Computed values

According to DFT (PBE), Mg4Sn3SiN8 in R3m has a highest Gamma-point phonon wavenumber of the calculated cell of 843.6 1/cm and a formation energy referenced to the R3m phases of MgSnN2 and MgSiN2 of 14.22 meV/atom. According to vdW-DF-cx, O substituting for F in cubic perovskite KNiF3 in Pm-3m (4.17% O) (remark: not the ground state; doubtful: the moment doesn't fit the electron count, so bands are partly filled on this k-mesh) has a calculated HOMO-LUMO gap of 0.000 eV.